formula  space group  method  G [GPa]  Young modulus [GPa]
MnNi4Ga3  P4/mmm, No. 123  r2SCAN  48  131